{"formula": "monoclinic ordered MgTe₀.₅S₀.₅", "sg": "Cm, monoclinic", "xc": "DFT (r2SCAN)", "static relative permittivity": 7}